Computed values

We ran r2SCAN+SOC on the (100) surface of Ag4Cu3 [I4mm] (5.6 Å film) (remark: doubtful: the cells may differ in a second way, such as a distortion that only some of them made, so their differences needn't come from the stated change) and found that its workfunction is 4.4 eV.

We ran HISS on a (112̄0) slab of RuCoNi₂ intermetallic [P6̄m2, hexagonal] (slab thickness = 5.1 Å) (remark: doubtful: the run may have ended in a false, metastable or unconverged electronic or spin state) and found that its workfunction is 4.3 eV.

We ran rVV10 on a freestanding sheet of ScHCl [R3̄m, rhombohedral] (3-layer-thick film) and found that its workfunction is 4.0 eV.

When a (101̄0) slab of Nb₂Co₃Al intermetallic [P6₃/mmc, hexagonal] (slab thickness = 12.6 Å) is calculated with HSEsol, the workfunction is 4.4 eV.

When a freestanding sheet of titanium vanadium selenide (TiV₂Se₆) is calculated with HSE (remark: doubtful: this k-mesh is coarse for a metal), the workfunction is 5.4 eV.

We ran r²SCAN on a (110) slab of Fe₄RhPd₄ intermetallic [I4/mmm, tetragonal] (slab thickness = 11.2 Å) and found that its workfunction is 4.4 eV.

We ran GGA-PBEsol on a (110) slab of RuPt₈ intermetallic [I4/mmm, tetragonal] (slab thickness = 11.7 Å) and found that its workfunction is 5.7 eV.

We ran HSE on a (101̄0) slab of Fe₅Sn intermetallic [P3̄m1, trigonal] (slab thickness = 3.5 Å) and found that its workfunction is 3.6 eV.

We ran HSE06+D3(BJ) on a sheet of TaSn2Se6 [C2/m] (1 layer) and found that its workfunction is 5.3 eV.

When a (100) slab of ordered InSe₀.₅S₀.₅ [P2/m, monoclinic] (slab thickness = 13.9 Å) is calculated with GGA-PBEsol, the workfunction is 5.3 eV.

We ran r²SCAN on a (101̄0) slab of Mg₆Ir₂Rh intermetallic [P3̄m1, trigonal] (slab thickness = 7.8 Å) and found that its workfunction is 3.8 eV.

We ran r²SCAN on the (10-10) surface of TiNbSi [P-62m] (11.7 Å film) and found that its workfunction is 4.1 eV.

When the (010) surface of FeCoPt2 [Cm] (4.0 Å film) is calculated with GGA-PBEsol, the workfunction is 4.9 eV.

We ran HSE on a (010) slab of scandium zinc silicide (Sc₆Zn₅Si) [Cmmm, orthorhombic] (slab thickness = 21.0 Å) and found that its workfunction is 4.0 eV.

When a (100) slab of HfZr₂Ga₂ intermetallic [P4/mbm, tetragonal] (slab thickness = 10.8 Å) is calculated with DFT-LDA, the workfunction is 3.9 eV.

When a (001) slab of LaPd₄Sn₆ intermetallic [I4̄2m, tetragonal] (slab thickness = 15.0 Å) is calculated with GGA-PBEsol, the workfunction is 4.3 eV.

We ran r²SCAN on a (010) slab of RhNiCu₂ intermetallic [C2/m, monoclinic] (slab thickness = 5.1 Å) (remark: doubtful) and found that its workfunction is 4.4 eV.

We ran HSE on the (11-20) surface of Ru2Co3Ni [P3m1] (5.2 Å film) (remark: doubtful) and found that its workfunction is 4.3 eV.

When a (100) slab of calcium copper oxide (Ca₂Cu₃O₅) [Cmmm, orthorhombic] (slab thickness = 7.7 Å) is calculated with r²SCAN, the workfunction is 4.6 eV.

We ran GGA-PBEsol on a (112̄0) slab of barium scandium sulfide (BaSc₂S₃) [P3̄m1, trigonal] (slab thickness = 7.6 Å) and found that its workfunction is 2.5 eV.

We ran GGA-PBEsol on a thin film exposing the (101̄1) face of BaGa₃ intermetallic (approximately 7 Å thick) and found that its workfunction is 3.5 eV.

We ran r²SCAN on the (100) surface of Mg2Rh2Zn [P4/mbm] (12.9 Å film) and found that its workfunction is 3.9 eV.

When a (100) slab of Y₂IrNi intermetallic [P2₁/m, monoclinic] (slab thickness = 15.6 Å) is calculated with DFT-LDA, the workfunction is 2.4 eV.

When a (010) slab of TiMoAl₂ intermetallic [Imm2, orthorhombic] (slab thickness = 12.6 Å) is calculated with HSE03, the workfunction is 4.3 eV.